Computed values

| compound | case | method | remark | A_iso(⁷⁵As) [MHz] | ⁷⁵As anisotropic HFCC (A∥ − A_iso)/2 [MHz] |
|---|---|---|---|---|---|
| zincblende GaAs | pair made of a Ga vacancy and an As-on-Ga antisite defect (VGa–AsGa), charge -2, spin 1/2, about Cs symmetry, nucleus: As with 3 Ga at 2.47 to 2.51 Å and 1 As at 2.54 Å, 4.19 Å from the atom with the most spin, mean of 2 alike | PBEsol on HSE06 geometries | the isotropic part lacks core polarization; in a test radical the isotropic part was over 25% off the all-electron value | 148 | 38.2 |